compound; space group; case; method; result
WCu; P4/mmm; -; PBE; "cell parameter a 2.646 Å; lattice parameter c 4.029 Å"
Si; P-1; -; PBE; "cell parameter a 3.869 Å; cell length b 6.372 Å; lattice parameter c 7.228 Å"
ordered In0.8Al0.2P; R3m; Zn at the In position (Zn_In) (site 2 of 4), 25% Zn-doped; PBE; "cell parameter a 4.071 Å; lattice parameter c 50.16 Å; mean distance between the dopant and its 4 nearest neighbours 2.427 Å; volume change per atom -4.964 %"
InNbTiC; P-6m2; Cl at the C position (Cl_C), 1 out of 8; PBE; "cell parameter a 3.178 Å; lattice parameter c 14.49 Å; mean distance between the dopant and its 6 nearest neighbours 2.347 Å; volume change per atom 2.349 %"